Simulation summary

Compound, Space group, Method, Remark, E_f [eV atom⁻¹]
La₂H₅, I4₁/amd, GGA-PBEsol, -, -0.67
Ba₄LiAg₃Cu₄As₈, I4̄2m, MS0, doubtful: it includes the strain energy of another functional's geometry, -0.63
V₅Se₂S₂, C2/m, r2SCAN+D3(BJ), doubtful: it includes the strain energy of another functional's geometry, -0.94
V₄Co₅, I4/mmm, GGA-PBEsol, -, -0.18